Computed values

DFT-HSE06 gives BiMn₂O₆Sr (No. 8) a calculated energy gap for one spin direction of 4.29 eV. r²SCAN+rVV10 gives Au₂BaP (No. 119) a ρλ along the worst axis of 28.2 ×10⁻¹⁶ Ω m².